## Ba2ScAsO6 (space group Fm-3m, cubic), substitutional tin impurity at the arsenic site (Sn_As), 1-in-4 replacement
LDA results
calculated largest eigenvalue gap in the neighborhood of the Fermi level: 2.658 eV
calculated energy separation between the highest filled and lowest empty states: 0.000 eV